reaction Ru(EtCp)(dmpd)* → Ru(CH3C(CH)CHC(CH2)CH3)(EtCp)* + H* on Ru(0001) precovered with 0.6 (EtCp) per nm², 1.59 nm² cell, dmpd: 2,4-dimethylpentadienyl / harmonic transition-state theory on r²SCAN+rVV10//rev-vdW-DF2 (remark: the same calculation in rev-vdW-DF2 missed its lab check on clean surfaces' barriers; any barrier to entering the layer is left out; may be too fast, as any rise to the separated fragments isn't counted) / log10 γ (reaction probability per gas-phase collision with the surface, no blocking by the layer, 300 °C) 0.0
reaction Rh(acac)3* → Rh(CH3C(O)CHC(CH2)O)(acac)2* + H* on Rh(111) precovered with 23.5 B per nm², 1.57 nm² cell, acac: acetylacetonate / harmonic transition-state theory on optB88-vdW//rev-vdW-DF2 (remark: the same calculation in rev-vdW-DF2 missed its lab check on clean surfaces' barriers; the layer has a lower arrangement that the search missed; the surface itself rearranges; the search may have missed a lower arrangement of the layer) / log10 of the probability of reaction per surface impingement from the gas at 300 °C -0.2
elementary step HBr* → Br* + H* on N/Mo(110) (N precoverage 8.0 nm⁻²), surface cell area 1.12 nm² / harmonic transition-state theory on RPBE//rev-vdW-DF2 (remark: the layer rearranges into a higher form than its reference, and a lower one may exist; the barrier may be far too high, as the top wasn't joined to the reactant; any barrier to entering the layer is left out; no saddle, as the path falls straight to the products) / log10 γ (reaction probability per gas-phase collision with the surface, no blocking by the layer, 300 °C) -8.2